crystal, case, theory, remark, result
gaseous HONO, name: nitrous acid, ωB97M-V//ωB97X-D3(BJ), -, N-centred 2p character of the orbital holding the additional electron in the structurally relaxed anion 55 %; O-centred 2p character of the orbital holding the additional electron in the structurally relaxed anion 43 %; r_rms of the extra electron's orbital in the relaxed anion 1.2 Å
gaseous CuCl(N2), name: chloro(dinitrogen)copper, ωB97M-V//ωB97X-D3(BJ), -, N-centred 2p character of the orbital holding the additional electron in the structurally relaxed anion 84 %; Cu-centred 4s character of the orbital holding the additional electron in the structurally relaxed anion 7 %; contribution from outside the free atoms' occupied shells to the extra electron's orbital in the optimised anion 6 %; r_rms of the extra electron's orbital in the relaxed anion 1.7 Å
gaseous InCl(NEtMe), name: chloro(ethylmethylamido)indium, ωB97M-V//ωB97X-D3(BJ), -, N-centred 2p character of the orbital holding the additional electron in the structurally relaxed anion 74 %; H-centred 1s character of the orbital holding the additional electron in the structurally relaxed anion 14 %; In-centred 5p character of the orbital holding the additional electron in the structurally relaxed anion 4 %; C-centred 2p character of the orbital holding the additional electron in the structurally relaxed anion 4 %; r_rms of the extra electron's orbital in the relaxed anion 1.6 Å
gaseous H2CN, name: methaniminyl radical, ωB97M-V//ωB97X-D3(BJ), -, N-centred 2p character of the orbital holding the additional electron in the structurally relaxed anion 76 %; H-centred 1s character of the orbital holding the additional electron in the structurally relaxed anion 21 %; r_rms of the extra electron's orbital in the relaxed anion 1.5 Å
gaseous GeN, name: germanium mononitride, ωB97M-V//ωB97X-D3(BJ), -, N-centred 2p character of the orbital holding the additional electron in the structurally relaxed anion 64 %; Ge-centred 4p character of the orbital holding the additional electron in the structurally relaxed anion 30 %; r_rms of the extra electron's orbital in the relaxed anion 1.5 Å
gaseous NCl, name: nitrogen monochloride, ωB97M-V//ωB97X-D3(BJ), the ion is at best metastable, N-centred 2p character of the orbital holding the additional electron in the structurally relaxed anion 85 %; Cl-centred 3p character of the orbital holding the additional electron in the structurally relaxed anion 12 %; r_rms of the extra electron's orbital in the relaxed anion 1.4 Å
gaseous NBr3, name: nitrogen tribromide, ωB97M-V//ωB97X-D3(BJ), -, N-centred 2p character of the orbital holding the additional electron in the structurally relaxed anion 69 %; Br-centred 4p character of the orbital holding the additional electron in the structurally relaxed anion 29 %; r_rms of the extra electron's orbital in the relaxed anion 1.6 Å
gaseous Sn(NH2)3, name: triamidotin, ωB97M-V//ωB97X-D3(BJ), -, N-centred 2p character of the orbital holding the additional electron in the structurally relaxed anion 39 %; Sn-centred 5p character of the orbital holding the additional electron in the structurally relaxed anion 31 %; Sn-centred 5s character of the orbital holding the additional electron in the structurally relaxed anion 23 %; r_rms of the extra electron's orbital in the relaxed anion 2.2 Å
gaseous SnCl2(NMe2), name: dichloro(dimethylamido)tin, ωB97M-V//ωB97X-D3(BJ), -, N-centred 2p character of the orbital holding the additional electron in the structurally relaxed anion 69 %; H-centred 1s character of the orbital holding the additional electron in the structurally relaxed anion 17 %; Sn-centred 5p character of the orbital holding the additional electron in the structurally relaxed anion 5 %; r_rms of the extra electron's orbital in the relaxed anion 1.7 Å
gaseous Co(CO)(NO)(SMe2), name: carbonyl(dimethyl sulfide)(nitrosyl)cobalt, ωB97M-V//ωB97X-D3(BJ), spin-contaminated, N-centred 2p character of the orbital holding the additional electron in the structurally relaxed anion 44 %; O-centred 2p character of the orbital holding the additional electron in the structurally relaxed anion 36 %; C-centred 2p character of the orbital holding the additional electron in the structurally relaxed anion 12 %; contribution from outside the free atoms' occupied shells to the extra electron's orbital in the optimised anion 7 %; r_rms of the extra electron's orbital in the relaxed anion 2.0 Å
gaseous NHMe, name: methylaminyl radical, ωB97M-V//ωB97X-D3(BJ), -, N-centred 2p character of the orbital holding the additional electron in the structurally relaxed anion 86 %; H-centred 1s character of the orbital holding the additional electron in the structurally relaxed anion 11 %; r_rms of the extra electron's orbital in the relaxed anion 1.4 Å